Simulation summary

formula & case & method & remark & result \\
\hline
alpha-quartz SiO2(10-10) carrying 7.6 vicinal silanols per square nanometre & band of the O-H stretch of weakly hydrogen-bonded OH bonded to Si (one mode per cell) at the reacting site before the step O-H* + SiMe3(NMe2) → O-SiMe3* + HNMe2, 1.3 nm² cell & PBEsol & such values missed their lab check in r2SCAN+rVV10 & harmonic wavenumber 3408 cm-1 \\
isolated Au(ads) at step B (triangular microfacet) of Ag(111) & - & RPBE & the same calculation in r2SCAN+rVV10 missed its lab check on barriers & hopping barrier on the upper terrace 0.078 eV; hopping barrier along the step's foot 0.315 eV; barrier for descending the step by a hop, from its upper edge 0.263 eV; Ehrlich-Schwoebel barrier by a hop (descent saddle less terrace saddle) 0.099 eV; barrier for descending the step by exchange, from its upper edge 0.182 eV; Ehrlich-Schwoebel barrier by exchange (descent saddle less terrace saddle) 0.019 eV \\
clean Si0.5Ge0.5(100)-p(2×2) with buckled dimers & surface Si atom (bonded to 2 Si and Ge, and to F of the adsorbate; 0.4 Å below the adsorbate-free surface's top heavy atom) beside reacted ClF3 (split into Cl (on Ge) and 3 × F (on Si)), coverage 0.82 per nm² & PBEsol ΔSCF on r2SCAN+rVV10 geometries & one random arrangement of the alloy; other products may be lower & core-level Si 2p3/2 binding energy (from the vacuum level of the adsorbate-free surface, calibrated to one measured line) 104.84 eV; core-level Si 2p3/2 binding-energy shift (relative to the substrate's own line) 0.54 eV \\
MoSSe bilayer undergoing AbA BcB → AbA CaC interlayer sliding, layers S-Mo-Se (lower) and Se-Mo-S (upper) counted from the bottom & under a vertical pressure of 1 GPa, sites lettered from the bottom, anions in capitals & r2SCAN+rVV10 & not checked against measurements & lattice constant (fixed at the lone layer's) 3.236 Å; magnitude of the electrostatic potential step across a lone MoSSe layer on this lattice 0.741 V; change in the electrostatic potential step (vacuum above minus below) 95.2 mV; switchable 2D polarization (half the magnitude of the change in the vertical dipole per area) 0.421 pC/m; sliding barrier 18.86 meV per unit cell; sliding barrier per area 2.080 meV/Å² \\
N on O's site with added H near the interface of amorphous Al2O3 on amorphous InGaZn4O7 & 2.2 Å into the amorphous InGaZn4O7 from interface 1 & HSE06 & one site in one model; the passivant doesn't stay bonded at the defect; its depth differs with its charge & net spin moment (charge state +2) 2 μB; largest Hirshfeld spin of one atom, on N (charge state +2) 1.42 μB \\
gaseous SnMe2(NMe2) & name: (dimethylamido)dimethyltin & G0W0@ωB97X-D3(BJ)//ωB97X-D3(BJ) & not checked against measurements & binding energy of occupied level 13 (counted from the highest, with levels of like energy grouped) 14.9 eV; binding energy of occupied level 14 (counted from the highest, with levels of like energy grouped) 15.2 eV; binding energy of occupied level 15 (counted from the highest, with levels of like energy grouped) 16.1 eV; binding energy of occupied level 16 (counted from the highest, with levels of like energy grouped) 19.9 eV; binding energy of occupied level 17 (counted from the highest, with levels of like energy grouped) 21.9 eV; binding energy of occupied level 18 (counted from the highest, with levels of like energy grouped) 22.2 eV \\
amorphous Ga-Zn oxide (Ga:Zn = 1:5) & Zn atom (bonded to 4 O; 3.19 Å from the defect) at interstitial H (charge -1; as H on metal; nearest metals Zn at 1.6 Å, Zn at 1.6 Å, Zn at 2.8 Å, Zn at 2.9 Å and Zn at 3.2 Å) & r2SCAN & not checked against measurements; a learned potential made the glass; usually not the lowest form at this charge; includes a lasting rearrangement of the glass; without the cell's charged background, about 0.2 eV higher per unit of positive charge; with the core hole its sign may differ & initial-state Zn 1s binding-energy shift (relative to its element's mean in the defect-free film) -0.43 eV; initial-state Zn 1s binding-energy shift (relative to the same atom without the defect) -0.18 eV \\
clean anatase TiO2(101) surface & surface Ti atom (bonded to 5 O, and to N of the adsorbate; 0.6 Å below the adsorbate-free surface's top heavy atom) beside intact adsorbed SiMe3(NMe2), coverage 0.86 per nm² & r2SCAN ΔSCF on r2SCAN+rVV10 geometries & its lab check passed, but had no case like this; less sure, as electrons probably drifted into a level that the hole pulls down; less sure for a transition metal in a compound & core-level Ti 2p3/2 binding-energy shift (relative to the substrate's own line) -0.06 eV; final-state (screening) part of the Ti 2p3/2 shift (relative to the substrate's own line) 0.01 eV \\